Simulation summary

triclinic AlClBr2 (P1) was studied in DD-RSH-CAM+SOC, where its computed minimum direct energy gap equals 6.668 eV.